DFT results

CSnY2 (P63/mmc); GGA-PBEsol; average DOS within approximately ±0.2 eV of the Fermi level 0.395 states/eV per atom; VRH shear modulus G 53.22 GPa; Young's modulus (Voigt–Reuss–Hill average) 131.9 GPa; second-order elastic constant C11 155.5 GPa; second-order elastic constant C12 50.00 GPa; second-order elastic constant C13 46.34 GPa
VW7 (P4/mmm); TPSS; average DOS within approximately ±0.2 eV of the Fermi level 0.383 states/eV per atom